GGA-PBEsol run on ReWMo₂O₁₂ (space group I4mm), -1.2% uniaxial strain along [001] finished: electronic DOS in a window of about ±0.4 eV centered on the Fermi energy = 0.135 states/eV per atom, uniaxial stress σ (positive in tension) = -2.828 GPa